First-principles data

Al7 Mo6 in R-3m, +2% axial strain in the [0001] direction by r2SCAN+D3(BJ) → electronic DOS in a window of about ±0.4 eV centered on the Fermi energy 0.541 states/eV per atom, total energy per atom referenced to zero strain 6.042 meV/atom, longitudinal stress in uniaxial tension (+) or compression (−) 6.667 GPa
As2 Bi1 In4 in P1, lattice fixed to that of Sn4BiAs2 by rev-vdW-DF2 → electronic DOS in a window of about ±0.4 eV centered on the Fermi energy 0.383 states/eV per atom